- TlI-type SSn: r2SCAN+rVV10 E_exf 30.6 meV Å⁻², exfoliation energy without dispersion correction 13.4 meV Å⁻²
- BC35N2 in Cm: r2SCAN+rVV10 E_exf 23.0 meV Å⁻², exfoliation energy without dispersion correction 5.9 meV Å⁻²